[hybrid DFT (HSE06)] monoclinic HfO2 (P21/c), Lu on Hf's site next to interstitial Cu, charge -1, spin 1/2, about C1 symmetry, nucleus: Hf with 7 O at 2.07 to 2.28 Å and 1 Cu at 2.69 Å, 2.69 Å from the atom with the most spin (remark: hardly checked against measurements for such a metal; this charge is never the stable one; the orbital term is left out, and may be large; the isotropic part lacks core polarization): isotropic component of the ¹⁷⁷Hf hyperfine tensor = -2.89 MHz, ¹⁷⁷Hf anisotropic hyperfine parameter b (A∥ = a + 2b) = 3.52 MHz